DFT results

r2SCAN+U predicts that monoclinic Ag3Ni3PtO8 in C2/m has a per-atom electron population of the occupied Ag(4d) states of 9.7, a DOS-weighted average of E − EF over occupied Ag 4d states of -3.37 eV, a per-atom electron population of the occupied Ni(3d) states of 8.1, a DOS-weighted average of E − EF over occupied Ni 3d states of -3.37 eV, a per-atom electron population of the occupied Pt(5d) states of 7.5 and a DOS-weighted average of E − EF over occupied Pt 5d states of -4.11 eV.
DFT (r2SCAN) gives Na3Ce2InS6 in C2/m a per-atom electron population of the occupied Ce(5d) states of 1.7, a per-atom electron population of the occupied Ce(4f) states of 1.2, a barycentre of the filled part of the Ce 4f band referenced to the valence band edge Ev of -0.28 eV, a per-atom electron population of the occupied In(5s) states of 0.9, a barycentre of the filled part of the In 5s band referenced to the valence band edge Ev of -7.10 eV and a per-atom electron population of the occupied In(5p) states of 1.5.